DFT (PBEsol) predicts that Sr2TiTaO6 (P4/mmm) (+0.75% biaxial strain in the (001) plane) has a density of electronic states g(E) within roughly 0.2 eV on either side of the Fermi level of 0.205 states/eV per atom, an energy difference ΔE with respect to the unstrained lattice of 1.644 meV per atom and a ⟨σ∥⟩ (tension positive) of 3.097 GPa.
DFT (PBEsol) gives PtFe (Pm-3m) (remark: not the ground state) a density of electronic states g(E) within roughly 0.2 eV on either side of the Fermi level of 1.402 states/eV per atom, a mean carrier speed at the Fermi energy of 3.051 10⁵ m/s, a spin polarisation near the Fermi level of -82.31 % and a largest single-site spin moment (m_max) of 3.022 Bohr magnetons. Experiment gives PtFe (CuAuI type, P4/mmm) an ordered moment of 2.8 μB (for Fe, 300 K, atomically ordered).
DFT (PBEsol) predicts that Ru2Co3Al5 (P-6m2) has a density of electronic states g(E) within roughly 0.2 eV on either side of the Fermi level of 0.908 states/eV per atom, a spin polarisation near the Fermi level of -11.57 % and a largest single-site spin moment (m_max) of 0.818 Bohr magnetons.
DFT (PBEsol) predicts that CuMgO2 (P3m1) (remark: doubtful) has a density of electronic states g(E) within roughly 0.2 eV on either side of the Fermi level of 0.602 states/eV per atom and a largest single-site spin moment (m_max) of 0.416 Bohr magnetons.
DFT (PBE) predicts that ZrHfIn2Si2 (P-3m1) has a density of electronic states g(E) within roughly 0.2 eV on either side of the Fermi level of 0.744 states/eV per atom.
DFT (PBEsol) gives MnHfSr2O6 (P4/mmm) (biaxial ε∥ = +1.2%, (001) plane) (remark: not the ground state; doubtful) a density of electronic states g(E) within roughly 0.2 eV on either side of the Fermi level of 0.179 states/eV per atom and a spin polarisation near the Fermi level of 90.49 %.
DFT (PBE) predicts that AuZn2Ge2 (Ccc2) has a density of electronic states g(E) within roughly 0.2 eV on either side of the Fermi level of 0.354 states/eV per atom.
DFT-LDA gives Pt4GeSi3 (Pm) a density of electronic states g(E) within roughly 0.2 eV on either side of the Fermi level of 0.247 states/eV per atom.
r2SCAN meta-GGA predicts that Ti2MoRu (P2/m) has a density of electronic states g(E) within roughly 0.2 eV on either side of the Fermi level of 1.045 states/eV per atom and a mean carrier speed at the Fermi energy of 3.705 10⁵ m/s.
DFT-LDA predicts that Ni2MoW (Pmm2) (biaxial ε∥ = -0.8%, (100) plane) has a density of electronic states g(E) within roughly 0.2 eV on either side of the Fermi level of 0.847 states/eV per atom.
r2SCAN meta-GGA gives HfTiSi4 (F222) a density of electronic states g(E) within roughly 0.2 eV on either side of the Fermi level of 0.321 states/eV per atom.
optB88-vdW predicts that VAsBr (P3m1) (uniaxial [1-100] strain of +2%, laterally clamped) has a density of electronic states g(E) within roughly 0.2 eV on either side of the Fermi level of 0.702 states/eV per atom, a mean carrier speed at the Fermi energy of 1.781 10⁵ m/s, a spin polarisation near the Fermi level of 45.48 % and a largest single-site spin moment (m_max) of 0.862 Bohr magnetons.
PBE+U predicts that VWO4 (P-6m2) has a density of electronic states g(E) within roughly 0.2 eV on either side of the Fermi level of 0.063 states/eV per atom, a spin polarisation near the Fermi level of 49.73 % and a largest single-site spin moment (m_max) of 1.134 Bohr magnetons.
r2SCAN meta-GGA predicts that TiNb4CN4 (C2/m) has a density of electronic states g(E) within roughly 0.2 eV on either side of the Fermi level of 0.392 states/eV per atom.
r2SCAN meta-GGA predicts that an isolated sheet of TiSSe has a density of electronic states g(E) within roughly 0.2 eV on either side of the Fermi level of 0.202 states/eV per atom.
DFT (PBEsol) gives TaNbCN (R3m) a density of electronic states g(E) within roughly 0.2 eV on either side of the Fermi level of 0.297 states/eV per atom and a mean carrier speed at the Fermi energy of 7.865 10⁵ m/s.
r2SCAN meta-GGA gives SnNi3 (P63/mmc) (remark: doubtful) a density of electronic states g(E) within roughly 0.2 eV on either side of the Fermi level of 0.545 states/eV per atom.
DFT-LDA predicts that WTaS2Se2 (P-6m2) has a density of electronic states g(E) within roughly 0.2 eV on either side of the Fermi level of 0.465 states/eV per atom.
DFT (PBE) predicts that TiCuW2 (R3m) (on the lattice of TiCuAl2) has a density of electronic states g(E) within roughly 0.2 eV on either side of the Fermi level of 1.141 states/eV per atom.
revPBE gives hcp Zr a density of electronic states g(E) within roughly 0.2 eV on either side of the Fermi level of 1.017 states/eV per atom and a mean carrier speed at the Fermi energy of 2.895 10⁵ m/s.
DFT (PBEsol) predicts that AgPtMo2 (Pmm2) has a density of electronic states g(E) within roughly 0.2 eV on either side of the Fermi level of 0.573 states/eV per atom.
PW91 predicts that body-centered cubic Ta has a density of electronic states g(E) within roughly 0.2 eV on either side of the Fermi level of 1.363 states/eV per atom, a mean carrier speed at the Fermi energy of 5.856 10⁵ m/s, a Hill shear modulus of 62.33 GPa, a VRH-averaged elastic modulus E of 169.0 GPa, a c11 of 264.5 GPa and a c12 of 161.4 GPa. In the lab, it shows a shear modulus of 69 GPa (bcc (A2)), a Young's modulus of 186 GPa (body-centered cubic, 298 K), a C11 of 267 GPa (bcc, single crystal, 298 K) and a C12 of 157 GPa (bcc, single crystal, 300 K, adiabatic).
AM05 predicts that Mo2ReTaP4 (Pmm2) has a density of electronic states g(E) within roughly 0.2 eV on either side of the Fermi level of 0.376 states/eV per atom.
DFT (PBEsol) predicts that CdSrO2 (P4/mmm) has a density of electronic states g(E) within roughly 0.2 eV on either side of the Fermi level of 0.104 states/eV per atom, a Hill shear modulus of 38.11 GPa, a VRH-averaged elastic modulus E of 100.5 GPa, a c11 of 227.8 GPa, a c12 of 134.3 GPa and a c13 of 15.99 GPa.